Formula & Space group & System & Functional & Remark & Result \\
\hline
Ge1 Si1 & F$\bar{4}$3m, #216 & germanium recoil atom, primary knock-on atom with 4 bonds to Si, initial kinetic energy 17.2 eV, directed along [-0.08 -1 -0.75], 33° from head-on with a bonded neighbor, aimed 0.6 Å wide of the Ge atom 3.9 Å ahead, one 144-atom simulation at 0 K & PBEsol on r2SCAN geometries & not checked against measurements & stored energy E$_{stored}$ of the displacement damage after structural relaxation 2.54 eV \\
corundum (aluminum oxide) & - & H$_{\mathrm{i}}$–O$_{\mathrm{i}}$ pair, 0 charge state, S = 1/2, symmetry close to C1 & PBEsol on HSE06 geometries & this charge is never the stable one & integrated spin density summed over all Al sites -0.01 electrons; integrated spin density summed over all H sites 0.01 electrons; integrated spin density summed over all O sites 0.99 electrons \\
chlorinated monoclinic HfO2(-111), with 2.3 terminal Cl and 6.9 bridging Cl per nm² & - & surface Hf atom (bonded to 6 O and Cl; 2.9 Å below the surface's top heavy atom; one of 3 alike) & r2SCAN ΔSCF on r2SCAN+rVV10 geometries & its lab check passed, but had no case like this; its calibration, in a metal, may not carry over; less sure for a transition metal in a compound & hafnium 4f7/2 ionisation energy referred to the vacuum level and calibrated against one measured line 23.36 eV \\
low-density amorphous InGaZnO$_4$ (5.24 g/cm³) & - & Ga atom (bonded to 4 O at 1.80 to 1.95 Å), melt-quench model no. 5, without defects & DFT-r2SCAN & such values missed their lab check; a learned potential made the glass & ⁷¹Ga quadrupole coupling constant (C_Q) 24.4 MHz; quadrupolar asymmetry parameter η$_Q$ 0.81 \\
H/Si(100)-(2×1) at 1 ML coverage (one H on each dimerized Si) & - & band of the antisymmetric C-H stretch of CH3 bonded to Si (6 modes per cell) at the reacting site after the step Si-H* + SiMe3(NMe2) → Si-SiMe3* + HNMe2, cell area 1.2 nm² & DFT-PBEsol & not checked against measurements; the product may have lower forms; rough, from few k-points & IR intensity per cell summed over both in-plane directions 13 km/mol \\
rutile germania & P4$_2$/mnm, #136 & Cu$_{\mathrm{i}}$ defect, most stable configuration on the diffusion path & DFT-HSE06 & the supercell may bias an open shell's anisotropy; not checked against measurements & lowest principal elastic dipole moment at charge +2 and E$_F$ = E$_v$ (positive sign: defect expands the lattice) 10.1 eV; middle principal elastic dipole moment at charge +2, Fermi level at VBM (sign convention: positive expands the crystal) 22.8 eV; largest principal value of the elastic dipole tensor in charge state +2 with the Fermi level at the VBM (positive for lattice expansion) 30.6 eV \\
5-layer stack of BN in Ab Ba Cb Bc Cb stacking & - & sites labeled bottom to top, uppercase for anions and lowercase for cations & rev-vdW-DF2 with spin-orbit coupling & not checked against measurements & E$_{VBM}$ relative to the top-surface vacuum level, at k = Γ + 0.93(K − Γ) -6.036 eV; fraction of the VBM probability density in layer 1 from the bottom 0.00 %; fraction of the VBM probability density in layer 2 from the bottom 1 %; fraction of the VBM probability density in layer 3 from the bottom 20 %; fraction of the VBM probability density in layer 4 from the bottom 44 %; fraction of the VBM probability density in layer 5 from the bottom 36 % \\
isolated neutral Se–Rb atom pair & - & lowest-energy electronic state found & scalar-relativistic r2SCAN & - & ε$_{HOMO}$(R = 1.3 Å) -2.59 eV; ε$_{HOMO}$(R = 1.4 Å) -2.58 eV; ε$_{HOMO}$(R = 1.5 Å) -2.59 eV; ε$_{HOMO}$(R = 1.6 Å) -2.44 eV; ε$_{HOMO}$(R = 1.8 Å) -2.88 eV; ε$_{HOMO}$(R = 2 Å) -3.74 eV \\
CdI2-type rhodium ditelluride & - & crystal structure from r2SCAN & r2SCAN with spin–orbit coupling + Boltzmann transport with a constant mean free path & not checked against measurements; without dispersion, so weakly bound layers or chains may lie too far apart & transverse orbital magnetoresistance Δρ/ρ at Bλ = 100 T nm (averaged over three axes) 0.51 %; transverse orbital magnetoresistance Δρ/ρ at Bλ = 1000 T nm (averaged over three axes) 21 %; orbital Δρ$_∥$/ρ$_0$ averaged over three axes at Bℓ = 100 T·nm 0.46 %; orbital Δρ$_∥$/ρ$_0$ averaged over three axes at Bℓ = 1000 T·nm 22 % \\
cyclo[CH(O)CHCHCHCH]* → C5H5* + O* on the Ru(10$\bar{1}$1) surface & - & - & RPBE//rev-vdW-DF2 & - & forward activation barrier from the adsorbed reactant 0.58 eV \\
an adatom of Se on free-standing monolayer GaSe & - & - & DFT-HSE06 & the defect holds the carrier little better than the perfect sheet does; such values missed their lab check & (2+/1+) charge transition level above the VBM -0.39 eV; (2+/1+) charge transition level below the CBM 3.24 eV; charge-state transition energy E(+2/+1) on the absolute vacuum scale -6.70 eV \\
In-Ga-Zn oxide (amorphous, 2:2:1 metal atomic ratio) & - & O atom (bonded to 2 In, 1 Ga and 1 Zn; 2.70 Å from the defect) at interstitial H (charge -1; as H on metal; nearest metals Ga at 1.7 Å, Zn at 1.7 Å, In at 3.0 Å, Ga at 3.0 Å and In at 3.2 Å) & HSE06 on r2SCAN geometries & such values missed their lab check; a learned potential made the glass; usually not the lowest form at this charge; includes a lasting rearrangement of the glass; the sign means little, as η is near 1 & ¹⁷O QCC (C_Q) 1.80 MHz \\
SiF$_4$* → SiF$_3$* + F* on Ir(211) & - & - & harmonic transition-state theory on r2SCAN+rVV10//rev-vdW-DF2 & the same calculation in rev-vdW-DF2 missed its lab check on barriers & log10 of the forward rate constant in s⁻¹ at 200 °C 5.1; log10 of the forward rate constant in s⁻¹ at 300 °C 6.2; log10 of the forward rate constant in s⁻¹ at 400 °C 7.1; log10 of the reverse rate constant in s⁻¹ at 300 °C, per site at unit coverages 3.3; log₁₀ of the surface reaction probability per collision from the gas phase at 300 °C -5.6 \\
the gas-phase reaction Ta(nPr)F4 → TaHF4 + propene & - & - & ωB97M(2)//PBE0-D3(BJ) & not checked against measurements & enthalpy of reaction at 298 K 133.9 kJ/mol \\
clean Rh(111) surface & - & C atom (in C6H18N3Si; bonded to 3 H and N; C-N 1.45 Å) of reacted SiH(NMe2)3 (split into C6H18N3Si (on Rh) and H (on Rh)), coverage 1.01 × 10¹⁴ cm⁻² & r2SCAN on r2SCAN+rVV10 geometries & other products may be lower & net Bader charge of the carbon atom in the ground state 0.33 e \\
free pair of neutral rhodium atoms & - & lowest-energy state found, classical scattering from the repulsive branch, as a function of c.m. collision energy & scalar-relativistic CCSD(T) & not checked against measurements & momentum transfer cross-section σ$_{mt}$ at a collision energy of 100 eV 4.56 Å²; momentum transfer cross-section σ$_{mt}$ at a collision energy of 300 eV 3.04 Å² \\
MoO$_2$Cl$_2$ on Cl/Mo(110) at an Cl precoverage of 8.0 atoms/nm² & - & surface cell area 1.12 nm² & rev-vdW-DF2 & this method missed its lab check on clean surfaces; the layer rearranges into a higher form than its reference, and a lower one may exist & adsorption energy ΔE$_{ads}$ (exothermic negative) -1.52 eV \\
ZB gallium(III) arsenide & - & Sb$_{\mathrm{Ga}}$ defect, electrically neutral & DFT-HSE06 & rough, as its electronic state depends on the k-points & Sb–As interatomic distance (4 closest As neighbours) 2.71 Å \\
methylated a-SiO$_2$ representing SiOCH, with surface densities of 2.8 nm⁻² for Si-CH$_3$ and 1.4 nm⁻² for OH & - & reaction O-H* + SiH4 → O-SiH3* + H2, 1.45 nm² supercell & ωB97M-V//r2SCAN+rVV10 & r2SCAN+rVV10 missed its lab check on barriers; one patch of a glass that a learned potential made; the slab may have a lower form & transition-state energy relative to the adsorbed state 1.78 eV; TS energy relative to separated reactants 1.46 eV \\
ZrClBr$_2$⁺ formation from gas-phase ZrClBr$_3$ (e⁻ + ZrClBr$_3$ → ZrClBr$_2$⁺ + Br + 2e⁻) & - & - & CCSD(T)//ωB97X-D3(BJ) & not checked against measurements & thermodynamic threshold (T = 0 K) 11.95 eV \\
BaZrO$_3$ perovskite & - & unstressed I4/mcm structure, pseudo-cubic axes ordered a ≤ b ≤ c & DFT-PBEsol & the same calculation in r2SCAN+rVV10 missed its lab check; its symmetry isn't settled & soft-mode frequency (E ∥ a) 104 cm-1; soft-mode frequency ω$_s$ in the b direction 104 cm-1; c-axis soft-mode frequency 113 cm-1; fraction of the a-axis ionic permittivity due to the soft mode 0.57; relative weight of the soft mode in the phonon part of the permittivity (E ∥ b) 0.57; Δε$_{soft}$/ε$_{ion}$ along c 0.51 \\
Ti(NH$_3$)I$_3$* dissociation to Ti(NH$_3$)I$_2$* + I* on the TiN(100) surface exposing both N and Ti & - & - & harmonic transition-state theory on RPBE//rev-vdW-DF2 & - & log10 of the forward rate constant in s⁻¹ at 200 °C 8.8; log10 of the forward rate constant in s⁻¹ at 300 °C 9.6; log10 of the forward rate constant in s⁻¹ at 400 °C 10.2; log10 of the reverse rate constant in s⁻¹ at 300 °C, per site at unit coverages 10.3 \\
isolated neutral Co–Tl atom pair & - & lowest-energy electronic solution found, vs. two non-interacting atoms & scalar-relativistic Hartree-Fock & not checked against measurements; lacks spin-orbit coupling, which matters here & energy relative to the separated atoms at R = 1.6 Å 17.54 eV; energy relative to the separated atoms at R = 1.8 Å 8.363 eV; energy relative to the separated atoms at R = 2 Å 4.051 eV; energy relative to the separated atoms at R = 2.2 Å 1.854 eV; energy relative to the separated atoms at R = 2.4 Å 0.798 eV \\
N substituting for O at the 180° domain wall on (010) in ferroelectric orthorhombic (Pca2_1) ZrO$_2$ & - & 3-coordinate O site, defect at (0.25, 0.75, 0.25) of the nonpolar prototype cell, charge state -1, one per 54 Å² of a Pbca-type wall that reverses the tetragonal pattern, keeps polar-layer registry and moves with O crossing the cation plane & r2SCAN on r2SCAN+rVV10 geometries & not checked against measurements & ΔE‡ for motion of the undefected domain wall, same area of wall 0.688 eV \\